{"compound": "NO adsorbate layer on the mixed Si–Ti termination of C54 TiSi2(131) (axis convention a < b < c)", "system": "surface cell area 1.11 nm²", "method": "rev-vdW-DF2", "remark": "at best metastable in rev-vdW-DF2", "work function of the adsorbate-covered surface at 9.0 per nm² [eV]": 6.50, "average Bader charge per adsorbate at a coverage of 9.0 nm⁻² [e]": -1.71}
{"compound": "Al2Ti", "space_group": "Cmmm", "system": "(111) top surface, current in that plane and perpendicular to [10-1], single crystal with fully diffuse surfaces, with the a axis shorter than b", "method": "r2SCAN + a Boltzmann size-effect model", "remark": "not checked against measurements; its bulk resistivity comes from a calculation that missed its lab check", "thin-film resistivity at 295 K and 5 nm thickness [μΩ cm]": 40.0, "thin-film resistivity at 295 K and 10 nm thickness [μΩ cm]": 28.6, "thin-film resistivity at 295 K and 20 nm thickness [μΩ cm]": 22.4}
{"compound": "lithium metal", "space_group": "#229", "method": "RPBE", "remark": "not checked against measurements", "G/A (ballistic) across (001) [×10¹⁵ S/m²]": 0.774, "G/A (ballistic) across (110) [×10¹⁵ S/m²]": 0.768, "G/A (ballistic) across (111) [×10¹⁵ S/m²]": 0.792, "direction-averaged specific Sharvin conductance [×10¹⁵ S/m²]": 0.775}
{"compound": "NH2/NH-terminated a-Si3N4 (4.3 NH2 nm⁻², 4.3 NH nm⁻²)", "system": "O atom (in O2; bonded to O, and to Si of the surface) of reacted O2 (split into O (on N) and O (on Si)), areal coverage of 0.86 per square nanometer", "method": "r2SCAN on r2SCAN+rVV10 geometries", "remark": "one small patch, and a learned potential made the glass; the surface is metastable, as it has a lower form; other products may be lower; less sure, as electrons probably drifted into a level that the hole pulls down", "Bader charge on O in the core-hole state, including the charge of the hole [e]": -0.66, "change in adsorbate Bader electron population from the ground state to the core-hole state (overestimates electron transfer)": 0.56}